formula, symmetry, case, theory, nickel–oxygen distance for the 6 closest oxygen neighbors [Å], k_stretch(Ni–O) for the 6 nearest O atoms [eV/Å²]
bixbyite indium oxide, No. 206, "Ni_i center, net charge +4 e", DFT-PBEsol, 1.92, 7.0